{"compound": "amorphous InGaZnO4", "system": "O atom (bonded to 1 In, 1 Ga and 2 Zn; 3.50 Å from the defect) at an O vacancy (charge 0; the missing O was bonded to 1 Ga and 3 Zn; nearest metals Ga at 1.5 Å, Zn at 1.5 Å, Zn at 2.6 Å, Zn at 2.7 Å and Ga at 3.6 Å)", "method": "LAK on r2SCAN geometries", "remark": "such values missed their lab check; a learned potential made the glass", "¹⁷O C_Q [MHz]": -1.73}